Simulation summary

We ran SevenNet-l3i5 (machine-learned potential) on SrEuHg4Sn4 in P4mm, no. 99 and found that its formation enthalpy is -0.3 eV atom⁻¹.
We ran r²SCAN on Cu2HgPbSe2Te2 in C2, no. 5 (-1% uniaxial strain along [001]) and found that its density of electronic states g(E) within roughly 0.2 eV on either side of the Fermi level is 0.245 states/eV per atom, its strain energy per atom is 0.276 meV atom⁻¹ and its axial stress under uniaxial loading (tensile positive) is -0.294 GPa.
We ran DFT-LDA on Rh8Au in I4/mmm, no. 139 (-3% biaxial strain in the (001) plane) and found that its density of electronic states g(E) within roughly 0.2 eV on either side of the Fermi level is 1.538 states/eV per atom.
When CuSnGeO5 in C2/c, no. 15 is calculated with HSE, the magnetic moment per atom is 0.1 μB per atom.